First-principles data

According to r2SCAN, Cd4 S2 Se1 Te1 [C2/m] has a density of states N(E) averaged over approximately EF ± 0.2 eV of 0.111 states/eV per atom.
At the PBE level, Mo1 Nb3 Si4 [Pm] shows an atomic volume of 15 A^3/atom.
According to PBE0, Al1 As2 In2 Sb1 [I4̄m2] (-2% (001) biaxial strain) has a calculated lowest direct band-gap energy E_dir of 1.031 eV.
According to RPBE, Sr2TiNbO6 [P4/mmm] (on the lattice of Sr2ZrNbO6) has a calculated band gap of 0.0 eV.